Formula & System & Theory & Remark & Result \\
\hline
hydroxylated wurtzite ZnO(0001), with 5.6 bridging OH per nm² & surface O atom (bonded to 2 H and Zn; donating an H bond to Cl, donating an H bond to O; 0.6 Å above the adsorbate-free surface's top heavy atom) beside reacted HCl (split into Cl (on Zn) and H (on O)), coverage 0.92 per nm² & r2SCAN ΔSCF on r2SCAN+rVV10 geometries & its lab check passed, but had no case like this; the slab has an unscreened polarization field; the slab's own field lowers the top's lines by roughly 0.2 eV against the substrate's; other products may be lower & O 1s BE (vs. E_vac of the adsorbate-free surface, one-point calibration to experiment) 536.35 eV; ΔEB(O 1s) relative to the substrate line 3.08 eV; O 1s initial-state shift vs. the substrate line 1.27 eV \\
amorphous Si3N4 with 4.3 F and 4.3 NH per nm² & O atom (bonded to H and C, and to Si of the surface; donating an H bond to N) of intact adsorbed EtOH, coverage 0.86 per nm² & HSE06 ΔSCF on r2SCAN+rVV10 geometries & its lab check passed, but had no case like this; one small patch, and a learned potential made the glass; the surface is metastable, as it has a lower form & O 1s BE (vs. E_vac of the adsorbate-free surface, one-point calibration to experiment) 538.72 eV \\
(101)-oriented α-cristobalite SiO2 with a single-silanol surface concentration of 4.9 × 10¹⁴ cm⁻² & O atom (in C4H10AlO3; bonded to 2 O) of the adsorbed product of the step O-AlEt2* + O3 → O-AlEt(CH2CH2-OOOH)* (earlier: AlEt3 monomer binds at O-H and loses Et as C2H6), at a coverage of 0.61/nm² & PBEsol ΔSCF on r2SCAN+rVV10 geometries & its lab check passed, but had no case like this; the product may have lower forms; less sure, as electrons probably drifted into a level that the hole pulls down & O 1s BE (vs. E_vac of the adsorbate-free surface, one-point calibration to experiment) 540.01 eV; ΔEB(O 1s) relative to the substrate line 2.07 eV \\
amorphous SiO2 between TiN(001) electrodes with 1.7 more O per nm² & O atom (bonded to 2 Si at 1.68 to 1.71 Å and 1 Ti at 2.54 Å; 2.3 Å from the defect's centre; 2.3 Å into the amorphous SiO2 from the electrode's outer plane) at an O vacancy (2.0 Å into the amorphous SiO2 from the electrode's outer plane) in a stack & LAK ΔSCF on r2SCAN geometries & atoms' shifts narrowly missed their lab check; one small model of the interface; the oxide's binding energies are probably too high & O 1s CEBE (zero at EF, scale calibrated to one measured line) 532.66 eV \\
Ir(111), with a quarter layer of O in fcc hollows (2×2) & O atom (bonded to C; O-C 1.14 Å; one of 4 alike) of intact adsorbed dicobalt hexacarbonyl tert-butylacetylene, coverage 0.98 per nm² & r2SCAN ΔSCF on r2SCAN+rVV10 geometries & its lab check passed, but had no case like this; at best metastable, as a reacted form is lower; a charge-transfer final state, so the main line may lie higher & binding energy of the O 1s photoemission line (zero at the Fermi level, calibrated using one measured line) 532.90 eV \\
hydroxylated hexagonal La2O3(0001) (10.0 OH/nm²) & surface O atom (bonded to H and 2 La, and to Al of the adsorbate; 0.2 Å above the adsorbate-free surface's top heavy atom) beside the adsorbed product of the step O-H* + AlMe3 → O-AlMe2* + CH4, at a coverage of 0.83/nm² & HSE06 ΔSCF on r2SCAN+rVV10 geometries & its lab check passed, but had no case like this; one of several forms of this termination; the surface is metastable, as it has a lower form; the product may have lower forms; a little less sure, as it converged slowly & O 1s BE (vs. E_vac of the adsorbate-free surface, one-point calibration to experiment) 535.42 eV \\
adsorbate-free Al(111) & O atom (in H2O; bonded to 2 H, and to Al of the surface) of reacted H2O2 (split into H2O (on Al) and O (on Al)), at a coverage of 0.91/nm² & r2SCAN ΔSCF on r2SCAN+rVV10 geometries & its lab check passed, but had no case like this; other products may be lower & binding energy of the O 1s photoemission line (zero at the Fermi level, calibrated using one measured line) 534.73 eV \\
(-111)-oriented monoclinic ZrO2 after surface hydroxylation (4.5 × 10¹⁴ OH/cm² in bridging sites) & O atom (bonded to C and Si, and to Zr of the surface) of intact adsorbed SiMe3(OMe), at a coverage of 0.75/nm² & HSE06 ΔSCF on r2SCAN+rVV10 geometries & its lab check passed, but had no case like this; a bond of the surface opens & O 1s BE (vs. E_vac of the adsorbate-free surface, one-point calibration to experiment) 537.50 eV; ΔEB(O 1s) relative to the substrate line 2.87 eV \\
bare monoclinic HfO2(001) & surface O atom (bonded to Hf, and to Si of the adsorbate; 0.8 Å above the adsorbate-free surface's top heavy atom) beside reacted Si2Cl6 (split into Cl4Si2 (on O) and 2 × Cl (on Hf)), coverage 0.95 per nm² & PBEsol ΔSCF on r2SCAN+rVV10 geometries & its lab check passed, but had no case like this; the surface is metastable, as it has a lower form; other products may be lower & O 1s BE (vs. E_vac of the adsorbate-free surface, one-point calibration to experiment) 536.24 eV; ΔEB(O 1s) relative to the substrate line 0.06 eV \\
Ru(0001) with one hcp-bound O atom per four top-layer Ru atoms (2×2 periodicity) & O atom (in C13H17HfO; bonded to C and Hf) of reacted Hf(MeCp)2Me(OMe) (split into C13H17HfO (on O) and CH3 (on Ru)), at a coverage of 0.57/nm² & RPBE ΔSCF on r2SCAN+rVV10 geometries & its lab check passed, but had no case like this; other products may be lower & binding energy of the O 1s photoemission line (zero at the Fermi level, calibrated using one measured line) 530.94 eV \\
Ge(100)-2×1 surface saturated with H–Ge–Ge–OH dimers, all oriented the same way within a row & O atom (in HO4Ru; bonded to H and Ru; accepting an H bond from O) of reacted RuO4 (turned into HO4Ru (with H from the slab, on Ge)), at a coverage of 0.78/nm² & HSE06 ΔSCF on r2SCAN+rVV10 geometries & its lab check passed, but had no case like this; other products may be lower & O 1s BE (vs. E_vac of the adsorbate-free surface, one-point calibration to experiment) 535.77 eV \\
GaAs(110) (clean surface) & O atom (in OH; bonded to H, and to Ga of the surface) of the adsorbed product of the step H2O → OH* + H* (H2O dissociates at a bond to H), at a coverage of 0.74/nm² & PBEsol ΔSCF on r2SCAN+rVV10 geometries & its lab check passed, but had no case like this; the product may have lower forms & O 1s BE (vs. E_vac of the adsorbate-free surface, one-point calibration to experiment) 535.20 eV \\